First-principles data

Calculations on the etch step (*Si)SiCl3 + Br(g) → *Si• + SiBrCl3(g) (Br• breaking the last Si-Si back bond; once the site has reacted with 2 Cl2) on Si(100)-(2×1), with one Cl on each dimer atom (1.18 nm² cell) with r2SCAN+rVV10 (remark: this method missed its lab check on barriers; a lower path may exist; includes the strain of a crowded layer; semilocal DFT tends to lower or remove radicals' barriers; without the halogen atom's spin-orbit coupling) yield a transition-state energy (relative to the separated reactants) of 0.27 eV.